Calculated properties

| Formula | Theory | Remark | Result |
|---|---|---|---|
| single NH3 molecule on freestanding monolayer h-BN with a pore formed by removing one N atom and its three neighbors and replacing the 6 edge atoms with O | rev-vdW-DF2 on r2SCAN+rVV10 geometries | r2SCAN+rVV10 missed its lab check on the few such cases measured; partly strain, at r2SCAN+rVV10's lattice constant | energy at the translocation transition state relative to the isolated gas species and membrane 1.04 eV; permeation barrier from the physisorbed state 1.31 eV |
| one O2 molecule on free-standing graphene with a six-atom hole (one ring) whose 6 rim atoms are replaced by O | HSE06-D3(BJ) on r2SCAN+rVV10 geometries | r2SCAN+rVV10 missed its lab check on the few such cases measured; partly strain, at r2SCAN+rVV10's lattice constant | energy at the translocation transition state relative to the isolated gas species and membrane 0.046 eV; barrier to pass through the sheet from its deepest physisorption well 0.142 eV; energy barrier from the in-pore well to the highest point of the permeation path 0.141 eV |
| single Ar atom on pristine freestanding graphene | rev-vdW-DF2 on r2SCAN+rVV10 geometries | r2SCAN+rVV10 missed its lab check on the few such cases measured; bonds of the sheet break open; partly strain, at r2SCAN+rVV10's lattice constant | energy at the translocation transition state relative to the isolated gas species and membrane 17.93 eV; permeation barrier from the physisorbed state 18.03 eV |